Calculated properties

- Sr2BiH (space group P4/nmm): r2SCAN+rVV10 cell volume per atom 27.8 Å³ per atom
- tetragonal dichromium boride, (1 0 1) surface, no spin: r2SCAN specific surface energy 3.67 J m⁻²
- Ba3SrZr4O12 (space group I4/mmm): r2SCAN+rVV10 cell volume per atom 14.5 Å³ per atom
- fcc Fe23B6, (1 1 1) surface: BEEF-vdW, on RPBE's structures O adsorption energy (BEEF-vdW) -0.97 eV
- LaCCl (space group C2/m): r2SCAN crystallographic density Dx 4.29 g/cm^3, energy above the convex hull of competing phases 20 meV per atom, cohesive energy per atom 5.80 eV per atom, DOS(EF) 0.36 per eV per atom
- Nb2Pd (space group Fmmm): r2SCAN ΔEf -0.24 eV per atom
- yttrium ruthenate pyrochlore, C_i: r2SCAN C binding energy (one added atom) -2.87 eV, effective volume of one added carbon atom 11.2 Å³, C-induced change in net cell magnetic moment (one atom added) 2 μB
- Y7InCr8Te8O48 (space group P-1): r2SCAN+U maximum local magnetic moment 2.42 μB, magnetisation μ0M 0.00 T, E(lowest non-FM order) − E(FM) -5 meV per magnetic atom